Mn2SnPb3 intermetallic (Fmm2), biaxial ε∥ = +1.2%, (001) plane; DFT-PBEsol; volume: 22.0 Å³ per atom
niobium tungsten chromium nitride (NbW4CrN6) (P-6m2), spin-restricted; DFT-r2SCAN; near-Fermi-level density of states (DOS, window half-width ≈ 0.4 eV): 0.598 states/eV per atom